Computed values

Compound, Functional, Remark, ΔE_elec of reaction [eV], Gibbs free energy of reaction at 200 °C and 1 bar partial pressure of each gas [eV], Gibbs free energy of reaction at 300 °C and 1 bar partial pressure of each gas [eV], Gibbs free energy of reaction at 400 °C and 1 bar partial pressure of each gas [eV]
the reaction Ni(CH2CHCH2)Cp(g) + 23 Al(CH3)2Cl(g) → NiAl3(s) + 17/2 AlCp(g) + 23/2 Al(CH3)Cl2(g) + 71/2 H2(g), r²SCAN+rVV10//rev-vdW-DF2, "this method missed its lab check, putting depositions too far uphill", 30.33, 11.43, 8.67, 5.85